Formula & Space group & System & Functional & Work function [eV] \\
\hline
intermetallic CaYCu$_{2}$Ga$_{4}$ (110) & Amm2 & 8.9 Å slab & r2SCAN+D3(BJ)-ATM & 3.3 \\
titanium cobalt nickel silicide (Ti$_{2}$Co$_{2}$NiSi$_{4}$) & P$\bar{3}$m1 & (11$\bar{2}$0) facet, 7.6 Å slab & OFR2 & 4.4 \\
intermetallic MgScGa (10$\bar{1}$0) & P6$_{3}$/mmc & 4.1 Å slab & SCAN+rVV10 & 3.5 \\
Hf3RhS6 & R-3 & (11-20) surface, 12.1 Å film & PBEsol & 5.1 \\
intermetallic NbSn (001) & Cmcm & 11.1 Å slab & optB88-vdW & 4.0 \\
intermetallic La$_{2}$CrAl$_{3}$ (10$\bar{1}$0) & P6$_{3}$/mmc & 14.8 Å slab & r2SCAN+rVV10 & 2.9 \\
C14 Cr$_{2}$Ti (10$\bar{1}$0) & - & 8.4 Å slab & r²SCAN & 4.0 \\
Sn$_{2}$Si$_{3}$C$_{4}$Ge (010) & Imm2 & 5.1 Å slab & r2SCAN+SOC & 5.1 \\
calcium iridium iron germanide (CaIrFeGe$_{2}$) & I$\bar{4}$m2 & (100) facet, 8.1 Å slab & r²SCAN & 4.0 \\
Pd$_{7}$MgSb$_{2}$As$_{2}$ (100) & C2/m & 8.1 Å slab & PBEsol & 4.5 \\
Hf3Zn2In & P4/mmm & (101) surface, 11.7 Å film & PBEsol & 4.1 \\
In2AsSb & P4/nmm & (100) surface, 8.5 Å film & r²SCAN & 4.5 \\
SrAu3 & R-3m & (11-20) surface, 4.7 Å film & AM05 & 4.4 \\
intermetallic IrRhNi$_{2}$Al$_{4}$ & - & thin film exposing the (11$\bar{2}$0) face, around 8 Å thick, {110} surface in the parent cubic setting, substitutional Co on the outermost Al sites & N12 & 4.7 \\
IrRh2Co4 & C2/m & (100) surface, 4.2 Å film & r²SCAN & 4.6 \\
TaWSe4 & Pmma & sheet, 2 layers & HSE06 & 5.5 \\